formula  space group  case  functional  remark  result
AcAt3  P63/m  -  GGA-PBEsol  -  Debye temperature (elastic) 110.3 K
ZnNiBa2  R3m  (11-20) facet, thickness t = 6.5 Å  GGA-PBEsol  -  electron work function 2.6 eV
Mo3W2S2Se8  -  vanadium dopant on a Mo site (site 3 of 3) in a sheet, substituted fraction x = 1/6  HSE  -  calculated maximum gap around the Fermi energy 1.349 eV; calculated occupied-unoccupied gap 0.201 eV; highest spin moment of any atom 0.749 μB
ordered Cd0.2Zn0.8Te  I-4  -  HISS+SOC  -  calculated min. direct gap 2.033 eV
AlRu2Mo  -  (110) thin film, ~8 Å thick  GGA-PBEsol  -  density of states within about 0.2 eV of the Fermi energy 0.781 states/eV per atom
Au8AgZn6  R-3  -  GGA-PBEsol  without LO-TO splitting  highest optical phonon frequency at Γ 207 cm^-1
Mg2YAs2  P-3m1  -  PET-MAD-S 1.6 (machine-learned potential)  -  elastic modulus C44 43.34 GPa; isotropic Poisson ratio (VRH) 0.264; polycrystalline longitudinal sound velocity 5.102 km s⁻¹; transverse elastic wave velocity in the polycrystal 2.889 km s⁻¹; Debye temperature (elastic) 339.3 K
PdZrAs  P63/mmc  -  HSE  -  calculated occupied-unoccupied gap 0.000 eV
ZnRb2AsH  P21/m  -  LDA  doubtful: it includes the strain energy of another functional's geometry  formation energy -0.4 eV atom⁻¹
PdMoHf2  Fm-3m  (110) facet, thickness t = 4.6 Å  GGA-PBEsol  -  E_surf 2.1 J/m2
GaIn3PSb3  R3m  Si_P, substituted fraction x = 1/4  GGA-PBEsol  -  substitution energy 0.9 eV
Fe3WSi2  P4/mmm  -  GGA-PBEsol  -  density of states within about 0.4 eV of the Fermi energy 0.618 states/eV per atom
Rh5Ti  Cmmm  (100) facet, thickness t = 3.8 Å  HSE  -  electron work function 4.7 eV
Pt2Si  P-62m  -  WC  -  density of states within about 0.4 eV of the Fermi energy 0.223 states/eV per atom
InSb3S2Te4  P1  -  rVV10  -  atomic volume 31 Å³/atom
Sc2PtPd  -  (110) film, about 9 Å thick  LDA  doubtful  density of states within about 0.2 eV of the Fermi energy 0.607 states/eV per atom